Crystal	Case	Theory	Remark	Result
SiH$_{2}$Cl$_{2}$ on nickel-terminated δ-Ni$_{2}$Si(100) (axes b < a < c) with a pre-existing CO coverage of 5.7 per nm²	periodic surface cell of 1.05 square nanometres	r2SCAN+rVV10//rev-vdW-DF2	the same calculation in rev-vdW-DF2 missed its lab check on clean surfaces; the layer rearranges into a higher form than its reference, and a lower one may exist; an adsorbed state may be short-lived	ΔE$_{ads}$ (negative for stable adsorption) -1.59 eV
gas-phase dissociative ionization e⁻ + MnCp(CO)2(PH3) → MnCp(CO)(PH3) + CO⁺ + 2 e⁻	-	r2SCAN-D4//ωB97X-D3(BJ)	not checked against measurements; the double hybrid and the other functionals disagree; a ground state's spin is unsure	thermochemical reaction threshold ΔE(0 K) 16.21 eV